cassiterite (SnO2), fluorine interstitial defect / HSE (remark: the guest may have taken a host atom's site) / d_min(F–Sn), q = +1 2.16 Å
tetragonal SnO, fluorine interstitial defect / DD-RSH-CAM / d_min(F–Sn), q = +1 1.92 Å / d_min(F–Sn), q = -1 2.25 Å